First-principles data

transition-state theory on r²SCAN+rVV10 predicts that the reaction GaCl3(g) → GaCl2* + Cl* (dissociative adsorption) at the two atoms of one dimer (bare As and bare As) on adsorbate-free GaAs(001)-β2(2×4) (top dimer, 2.55 nm² surface cell) (remark: this method missed its lab check on barriers) has a log10 of the rate of crossing the barrier in s⁻¹ (from the gas at 1 Torr, per free site, 550 °C) of -4.4, a log10 of the rate of crossing the barrier in s⁻¹ (from the gas at 1 Torr, per free site, 700 °C) of -3.3, a log10 of the rate constant of crossing the barrier in s⁻¹ (from the adsorbed state, 400 °C) of -6.2, a log10 of the rate constant of crossing the barrier in s⁻¹ (from the adsorbed state, 550 °C) of -2.5 and a log10 of the rate constant of crossing the barrier in s⁻¹ (from the adsorbed state, 700 °C) of 0.0. r²SCAN+rVV10 gives the reaction Hf(NMe2)4 → HfC8H24N4(H)* (in which the surface's O-H bond parts, with what it took from the surface in brackets; Hf(NMe2)4 = tetrakis(dimethylamido)hafnium) at a full inhibitor layer of benzenethiol (bound by PhSH + OH* → C6H5S* + H2O; 4.2 per nm²), less one molecule per cell, on a-HfO$_{2}$ with an OH site density of 6.7 sites/nm² (slab cell with a surface area of 1.19 nm²) (remark: an unconfirmed saddle; one patch of a glass that a learned potential made) a Bader charge of the reacting O atom at the transition state of -1.35 e, a Bader charge of the reacting H atom at the transition state of 0.60 e and a Bader charge of the reacting N atom at the transition state of -1.21 e.